An O atom (neighbours In at 2.07 Å (which has 5 O), In at 2.09 Å (5 O), In at 2.12 Å (5 O)) in non-crystalline In-Zn oxide of metal composition In:Zn = 5:1 (undefected host, quenched structure no. 7) was studied in r²SCAN ΔSCF (remark: not checked against measurements; a learned potential made the glass), where its O 1s binding energy relative to the average for oxygen in the defect-free film equals 0.14 eV.